compound & system & method & remark & favored charge state with the Fermi energy at the 4H-SiC VBM [e] & stable charge state at the CBM of 4H-SiC [e] \\
\hline
Si occupying one C site near the interface between (11-20)-oriented 4H-SiC and its SiO2 overlayer & 6.8 Å into the 4H-SiC from interface 1, at a site bonded to 4 Si & TASK & one site in one model; shallow levels aren't counted & 1 & 0.00 \\